Computed values

| compound | space group | system | functional | result |
|---|---|---|---|---|
| cadmium cyanamide | R$\bar{3}$m | p-type conduction | r2SCAN + spin-orbit coupling | absolute Seebeck coefficient S(T = 600 K) at doping level N = 1e+18 cm⁻³ 781 uV/K; absolute Seebeck coefficient S(T = 600 K) at doping level N = 1e+19 cm⁻³ 582 uV/K; absolute Seebeck coefficient S(T = 600 K) at doping level N = 1e+20 cm⁻³ 384 uV/K; absolute Seebeck coefficient S(T = 600 K) at doping level N = 1e+21 cm⁻³ 188 uV/K |
| Li3AlN2 | Ia-3 | at 600 K | r2SCAN meta-GGA | median mean free path (MFP) of heat-conducting phonons 17 nm; median speed of heat-carrying phonons 6.2 km s⁻¹; median phonon lifetime (heat-carrying modes) 2.3 ps |
| magnesium tantalate | P321 | temp. 300 K | r2SCAN meta-GGA | median mean free path (MFP) of heat-conducting phonons 77 nm; median speed of heat-carrying phonons 3.2 km s⁻¹; median phonon lifetime (heat-carrying modes) 20 ps |
| MnPtTeO$_6$ | P$\bar{3}$1c | - | HSE06 hybrid DFT | ε$_{inf}$ 4.73; n 2.17; birefringence 0.361; normal-incidence reflectivity from ε$_∞$ 0.137; high-frequency polarizability α$_∞$ 14.1 Å³ per formula unit |
| wurtz-stannite Cu$_2$MgSiSe$_4$ | - | temp. 300 K | r2SCAN meta-GGA | median mean free path (MFP) of heat-conducting phonons 130 nm; median speed of heat-carrying phonons 2.1 km s⁻¹; median phonon lifetime (heat-carrying modes) 41 ps |
| Sr$_6$N$_2$Te$_3$ | I4/mmm | - | r2SCAN+rVV10 | mean Sr on-site force constant 81 N/m; mean N on-site force constant 114 N/m; mean Te on-site force constant 59 N/m |
| Sr$_4$Se$_3$S | R$\bar{3}$m | temp. 600 K | r2SCAN+rVV10 | frequency at which the normalised accumulated lattice thermal conductivity reaches 50% 66 cm^-1; frequency at which the normalised accumulated lattice thermal conductivity reaches 90% 115 cm^-1 |
| C20H12FeN8Pt | P-1 | - | r2SCAN + spin-orbit coupling | intrinsic carrier conc. (T = 900 K) 6.2e+16 per cm³ |